Computed values

* La$_{2}$Pt$_{3}$AgAs$_{4}$ (P-4m2): DFT (r2SCAN) absorption cross section per unit volume of a small sphere in water from 400 to 700 nm 15 μm²/μm³, absorption cross section per unit volume of a small sphere in water from 700 to 1350 nm 7.3 μm²/μm³